DFT results

Q: What does DFT-PBE give for ScBi3O6 (P-3m1)?
A: The heat of formation is -1.59 eV/atom.